formula  symmetry  method  calculated band gap [eV]
tetragonal Eu3Y3O2N4  P4/mmm, tetragonal  DFT-r2SCAN  0.0
triclinic Li5HF6  P1, triclinic  an optimally tuned hybrid  14.1
tetragonal SrS·2H2O  P4mm, tetragonal  DFT-HSE06  5.0
tetragonal LaCdBiO  P4/nmm, tetragonal  DFT-PBE  0.4
rhombohedral MgVN2  R-3m, rhombohedral  DFT-r2SCAN  0.0
trigonal VCrBe4  P-3m1, trigonal  DFT-r2SCAN  0.0
trigonal IrTeBr  P3m1, trigonal  DD-r2SCANH with spin-orbit coupling  1.8
BaCoMnOSe2  P21/m  DFT-HSE06  2.9